Computed values

1. amorphous InGaZnO_x (In/Ga/Zn molar ratio 1/2/1), O atom (bonded to 1 In and 3 Ga; 3.33 Å from the defect) at interstitial H (charge -1; as a hydroxyl; nearest metals Ga at 2.5 Å, Ga at 2.6 Å, Ga at 2.6 Å, Ga at 2.6 Å and In at 2.6 Å): r2SCAN meta-GGA (remark: not checked against measurements; a learned potential made the glass; metals trap two of the electrons, and in HSE06 such forms are almost never as stable as charge +1; without the cell's charged background, about 0.2 eV higher per unit of positive charge; with the core hole its sign may differ) initial-state ΔBE(O 1s) vs. the O mean in the defect-free film 0.06 eV, ΔE$_B$(O 1s, initial state) with respect to the same site in the defect-free cell 0.27 eV
2. amorphous InGaZnO$_4$ with a low mass density of 5.24 g cm⁻³, O atom (bonded to 2 In, 1 Ga and 1 Zn; 3.97 Å from the defect) at an O vacancy (charge 0; the missing O was bonded to 2 Ga and 2 Zn; nearest metals Ga at 1.5 Å, Ga at 1.6 Å, Zn at 2.5 Å, Zn at 3.3 Å and Zn at 3.6 Å): r2SCAN meta-GGA (remark: not checked against measurements; a learned potential made the glass; with the core hole its sign may differ) initial-state ΔBE(O 1s) vs. the O mean in the defect-free film 0.64 eV, ΔE$_B$(O 1s, initial state) with respect to the same site in the defect-free cell -0.15 eV
3. amorphous InGaZnO_x (In/Ga/Zn molar ratio 5/1/3), O atom (bonded to 1 In and 3 Zn; 2.88 Å from the defect) at an O vacancy (charge 0; the missing O was bonded to 2 In and 2 Zn; nearest metals In at 1.4 Å, Zn at 1.8 Å, Zn at 2.6 Å, In at 2.6 Å and Zn at 3.1 Å): r2SCAN meta-GGA (remark: not checked against measurements; a learned potential made the glass; with the core hole its sign may differ) initial-state ΔBE(O 1s) vs. the O mean in the defect-free film 0.33 eV, ΔE$_B$(O 1s, initial state) with respect to the same site in the defect-free cell 0.19 eV
4. amorphous InGaZnO_x (In/Ga/Zn molar ratio 1/1/2), O atom (neighbours Ga at 1.85 Å (which has 4 O), Zn at 1.96 Å (4 O), Zn at 2.06 Å (4 O), In at 2.27 Å (6 O); 2.86 Å from the defect) at an O vacancy (charge +2; the missing O was bonded to 1 In, 1 Ga and 2 Zn; nearest metals Zn at 2.4 Å, In at 2.4 Å, Zn at 2.6 Å, Ga at 2.8 Å and Ga at 3.6 Å): r2SCAN meta-GGA (remark: not checked against measurements; a learned potential made the glass; includes a lasting rearrangement of the glass; without the cell's charged background, about 0.2 eV higher per unit of positive charge; with the core hole its sign may differ) initial-state ΔBE(O 1s) vs. the O mean in the defect-free film 0.64 eV, ΔE$_B$(O 1s, initial state) with respect to the same site in the defect-free cell 1.36 eV
5. amorphous indium-zinc oxide (1:3 In:Zn), O atom (bonded to 1 In and 3 Zn; 3.40 Å from the defect) at an O vacancy holding one H (charge -1; as H on metal; the missing O was bonded to 1 In and 3 Zn; nearest metals Zn at 1.5 Å, Zn at 1.7 Å, Zn at 1.8 Å, Zn at 2.6 Å and Zn at 2.9 Å): r2SCAN meta-GGA (remark: not checked against measurements; a learned potential made the glass; metals trap two of the electrons, and in HSE06 such forms are almost never as stable as charge +1; without the cell's charged background, about 0.2 eV higher per unit of positive charge; with the core hole its sign may differ) initial-state ΔBE(O 1s) vs. the O mean in the defect-free film -0.33 eV, ΔE$_B$(O 1s, initial state) with respect to the same site in the defect-free cell -0.16 eV
6. amorphous indium-gallium oxide (3:1 In:Ga), O atom (bonded to 3 In; 2.96 Å from the defect) at an O vacancy (charge 0; the missing O was bonded to 3 In; nearest metals In at 1.7 Å, In at 2.0 Å, In at 2.1 Å, In at 3.7 Å and In at 3.7 Å): r2SCAN meta-GGA (remark: not checked against measurements; a learned potential made the glass; the structure isn't a minimum in HSE06; it may ionize in a larger cell; with the core hole its sign may differ) initial-state ΔBE(O 1s) vs. the O mean in the defect-free film -0.57 eV, ΔE$_B$(O 1s, initial state) with respect to the same site in the defect-free cell -0.04 eV
7. amorphous Ga-Zn oxide (Ga:Zn = 1:5), O atom (bonded to 1 Ga and 2 Zn; to 1 Ga and 3 Zn without the defect; 2.64 Å from the defect) at an O vacancy (charge +2; the missing O was bonded to 1 Ga and 3 Zn; nearest metals Zn at 2.3 Å, Zn at 2.4 Å, Ga at 2.7 Å, Zn at 2.7 Å and Zn at 3.2 Å): r2SCAN meta-GGA (remark: not checked against measurements; a learned potential made the glass; without the cell's charged background, about 0.2 eV higher per unit of positive charge; with the core hole its sign may differ) initial-state ΔBE(O 1s) vs. the O mean in the defect-free film 0.17 eV, ΔE$_B$(O 1s, initial state) with respect to the same site in the defect-free cell -0.06 eV
8. amorphous indium-zinc oxide (1:1 In:Zn), O atom (bonded to 2 In and 3 Zn; 3.11 Å from the defect) at an O vacancy holding one H (charge +1; as H on metal; the missing O was bonded to 3 In and 1 Zn; nearest metals In at 2.0 Å, In at 2.3 Å, In at 2.5 Å, Zn at 2.6 Å and Zn at 2.6 Å): r2SCAN meta-GGA (remark: not checked against measurements; a learned potential made the glass; without the cell's charged background, about 0.2 eV higher per unit of positive charge; with the core hole its sign may differ) initial-state ΔBE(O 1s) vs. the O mean in the defect-free film -0.06 eV, ΔE$_B$(O 1s, initial state) with respect to the same site in the defect-free cell -0.10 eV
9. amorphous gallium-zinc oxide (5:1 Ga:Zn), O atom (bonded to 2 Ga and 1 Zn; 3.74 Å from the defect) at interstitial H (charge +1; as a hydroxyl; nearest metals Ga at 2.3 Å, Ga at 2.4 Å, Zn at 2.4 Å, Ga at 2.7 Å and Ga at 2.8 Å): r2SCAN meta-GGA (remark: not checked against measurements; a learned potential made the glass; without the cell's charged background, about 0.2 eV higher per unit of positive charge; with the core hole its sign may differ) initial-state ΔBE(O 1s) vs. the O mean in the defect-free film 0.47 eV, ΔE$_B$(O 1s, initial state) with respect to the same site in the defect-free cell 0.11 eV
10. amorphous InGaZnO_x (In/Ga/Zn molar ratio 3/1/2), O atom (bonded to 1 Ga and 2 Zn; to 2 Ga and 2 Zn without the defect; 3.69 Å from the defect) at interstitial H (charge +1; as a hydroxyl; nearest metals In at 2.5 Å, Zn at 2.5 Å, Zn at 2.5 Å, Ga at 2.7 Å and Ga at 3.0 Å): r2SCAN meta-GGA (remark: not checked against measurements; a learned potential made the glass; without the cell's charged background, about 0.2 eV higher per unit of positive charge; with the core hole its sign may differ) initial-state ΔBE(O 1s) vs. the O mean in the defect-free film -0.24 eV, ΔE$_B$(O 1s, initial state) with respect to the same site in the defect-free cell -0.85 eV
11. amorphous indium-zinc oxide (1:2 In:Zn), O atom (bonded to 3 In and 1 Zn; to 4 In without the defect; 2.19 Å from the defect) at an O vacancy (charge +2; the missing O was bonded to 1 In and 3 Zn; nearest metals Zn at 2.0 Å, Zn at 2.2 Å, In at 2.4 Å, Zn at 2.7 Å and Zn at 3.3 Å): r2SCAN meta-GGA (remark: not checked against measurements; a learned potential made the glass; includes a lasting rearrangement of the glass; without the cell's charged background, about 0.2 eV higher per unit of positive charge; with the core hole its sign may differ) initial-state ΔBE(O 1s) vs. the O mean in the defect-free film 0.09 eV, ΔE$_B$(O 1s, initial state) with respect to the same site in the defect-free cell -0.06 eV
12. amorphous-phase In$_2$O$_3$, O atom (bonded to 4 In; 2.70 Å from the defect) at interstitial H (charge +1; as a hydroxyl; nearest metals In at 2.7 Å, In at 2.7 Å, In at 2.8 Å, In at 3.1 Å and In at 3.3 Å): r2SCAN meta-GGA (remark: not checked against measurements; a learned potential made the glass; includes a lasting rearrangement of the glass; without the cell's charged background, about 0.2 eV higher per unit of positive charge; with the core hole its sign may differ) initial-state ΔBE(O 1s) vs. the O mean in the defect-free film 0.09 eV, ΔE$_B$(O 1s, initial state) with respect to the same site in the defect-free cell 0.02 eV
13. amorphous indium-zinc oxide (5:1 In:Zn), O atom (bonded to 3 In; 3.87 Å from the defect) at interstitial H (charge +1; as a hydroxyl; nearest metals In at 2.6 Å, In at 2.7 Å, In at 2.7 Å, In at 2.8 Å and In at 3.0 Å): r2SCAN meta-GGA (remark: not checked against measurements; a learned potential made the glass; without the cell's charged background, about 0.2 eV higher per unit of positive charge; with the core hole its sign may differ) initial-state ΔBE(O 1s) vs. the O mean in the defect-free film -0.04 eV, ΔE$_B$(O 1s, initial state) with respect to the same site in the defect-free cell 0.11 eV
14. amorphous In-Ga-Zn oxide (In:Ga:Zn = 1:3:6), O atom (neighbours Ga at 1.90 Å (which has 3 O), Ga at 1.90 Å (4 O), Zn at 2.01 Å (4 O); 2.37 Å from the defect) at an O vacancy (charge 0; the missing O was bonded to 1 Ga and 3 Zn; nearest metals Zn at 2.1 Å, Zn at 2.1 Å, Zn at 2.5 Å, Ga at 2.6 Å and Ga at 3.1 Å): r2SCAN meta-GGA (remark: not checked against measurements; a learned potential made the glass; with the core hole its sign may differ) initial-state ΔBE(O 1s) vs. the O mean in the defect-free film 0.56 eV, ΔE$_B$(O 1s, initial state) with respect to the same site in the defect-free cell 0.59 eV
15. amorphous InGaZnO_x (In/Ga/Zn molar ratio 3/1/1), O atom (neighbours In at 2.11 Å (which has 5 O), In at 2.14 Å (6 O), In at 2.18 Å (6 O), In at 2.31 Å (4 O); 2.59 Å from the defect) at an O vacancy (charge 0; the missing O was bonded to 4 In; nearest metals In at 1.9 Å, In at 2.0 Å, In at 2.6 Å, In at 2.6 Å and In at 3.6 Å): r2SCAN meta-GGA (remark: not checked against measurements; a learned potential made the glass; with the core hole its sign may differ) initial-state ΔBE(O 1s) vs. the O mean in the defect-free film 0.34 eV, ΔE$_B$(O 1s, initial state) with respect to the same site in the defect-free cell 0.47 eV
16. amorphous indium-gallium oxide (1:5 In:Ga), O atom (bonded to 3 Ga; 2.53 Å from the defect) at an O vacancy holding two H (charge 0; as two H on metals; the missing O was bonded to 3 Ga; nearest metals Ga at 2.0 Å, Ga at 2.0 Å, Ga at 2.5 Å, Ga at 3.2 Å and Ga at 3.6 Å): r2SCAN meta-GGA (remark: not checked against measurements; a learned potential made the glass; with the core hole its sign may differ) initial-state ΔBE(O 1s) vs. the O mean in the defect-free film -0.02 eV, ΔE$_B$(O 1s, initial state) with respect to the same site in the defect-free cell -0.07 eV